Calculated properties

[DFT (LDA)] TaTi3C4 in Pm-3m, B substituting for C (next to 2 Ta and 4 Ti), 1 in 16 (remark: doubtful: it includes the strain energy of another functional's geometry): substitution energy = 0.70 eV
[hybrid DFT (HSE06)] La2IrPd3Ga4 in P-4m2, Pd_La⁰, 30 atoms per supercell, pure elements as reference (remark: doubtful: it includes the strain energy of another functional's geometry): defect formation energy = 2.70 eV
[DFT (r2SCAN)] CdS in Pmmn, Se_S (site 1 of 2), substituted fraction x = 1/12: substitution energy = 0.16 eV
[r2SCAN+rVV10] MnPd5As in P4/mmm, V_Pd⁰ (11-fold site), calculated in a cell of 28 atoms: density of states within about 0.4 eV of the Fermi level = 0.320 states/eV per atom, spin polarisation near the Fermi level = 22.28 %, net spin moment of the cell = 18.44 μB, largest spin moment on one atom = 4.344 μB
[DFT-PBEsol] La2Ni2In(100) surface in P4/mbm, 7.5 Å thick film: density of states within about 0.2 eV of the Fermi level = 0.730 states/eV per atom
[hybrid DFT (HSE06)] La3Au2Ag3(10-10) surface in P-62m, 12.9 Å thick film (remark: doubtful: it includes the strain energy of another functional's geometry): surface energy = 1.11 J/m2
[DFT (r2SCAN)] Au3Sb2 in Pbam, (010) surface, 8.4 Å film: work function = 4.68 eV
[EAM (force field)] AuCu2 in I41/amd, (001) surface, 5.7 Å film: surface energy = 1.29 J/m2